PET-MAD-S 1.6 (machine-learned potential) run on Mg2Hg2ZnS5 (R3m) finished: formation energy = -0.9 eV/atom
PBEsol+D3(BJ) run on LiICl2 (P63/mmc) finished: formation energy = -1.2 eV/atom
PET-OMAD-S (machine-learned potential) run on hexagonal Al2CaSi2 (P6_3/mmc, no. 194) finished: formation energy = -0.3 eV/atom
r2SCAN run on monoclinic TaZr2Se4Te2 (C2/m, no. 12) finished: formation energy = -1.2 eV/atom
PBEsol run on BaLuO6Br (P312) finished: formation energy = -1.5 eV/atom
rVV10 run on orthorhombic CrWVTa3 (Imm2, no. 44) (remark: doubtful: it includes the strain energy of another functional's geometry) finished: formation energy = 0.0 eV/atom
PBEsol run on chalcopyrite MgSiSb2 finished: formation energy = 0.0 eV/atom
HSE06 run on SrRhAl4Si2 (P4/mmm) finished: formation energy = -0.6 eV/atom